hexagonal titanium ditelluride (TiTe2) in P6_3mc, no. 186
functional: rev-vdW-DF2
DOS within ~0.2 eV of E_F: 0.519 states/eV per atom